Sb2SSeTe, neutral vacancy on the selenium sublattice in a sheet, 35-atom cell / HSE06 (remark: doubtful) / electron affinity (EA) 4.88 eV
SnSiGe2O8 in P2/m / revTPSS / calculated VBM–CBM gap 1.58 eV
GaAl2As3 in Cm, neutral vacancy on the arsenic sublattice (site 3 of 6), 36-atom cell, from the pure elements / r2SCAN / E_form 4.17 eV
Y4CdAs4S in R3m, (11-20) face, 4.5 Å film / LDA (remark: doubtful: it includes the strain energy of another functional's geometry) / surface energy γ 0.30 J/m^2
PdNiGe in P4/nmm, neutral vacancy on the germanium sublattice, 24-atom cell / PBEsol / N(E) within ~0.4 eV of E_F 0.407 states/eV per atom
PdSb2 in C2/c, (001) face, 12.0 Å film / LDA (remark: doubtful: it includes the strain energy of another functional's geometry) / surface energy γ 0.89 J/m^2
InGa2AlO6 in R3 / PBE+D3 / calculated largest energy gap near the Fermi level 2.649 eV / calculated energy separation between the highest filled and lowest empty states 2.649 eV
ordered GaSe0.5S0.5 in P-6m2, bromine substituting for selenium, 1 in 8 / PET-OMat-S+D3(BJ) (machine-learned potential) / ΔE_sub 0.20 eV
ZrBr3 in P63/mcm, titanium substituting for zirconium, 16.7% Ti / PBE+D3(BJ) (remark: doubtful) / N(E) within ~0.4 eV of E_F 0.311 states/eV per atom / spin polarization around the Fermi energy 32.04 % / total magnetization of the cell 0.792 μ_B / highest spin moment of any atom 0.550 μ_B
Mg3Cd3S5Se in P3m1, neutral hydrogen interstitial defect, 36-atom cell / PBEsol / largest displacement magnitude among host-lattice atoms 0.282 Å
YScPb in I4/mmm, (100) face, 6.7 Å film / rev-vdW-DF2 / calculated VBM–CBM gap 0.00 eV
hcp Mg in P63/mmc, (0001) surface, 10.3 Å film / LDA / workfunction 3.89 eV; vs observed: work function 3.86 eV (hcp, (0001) face)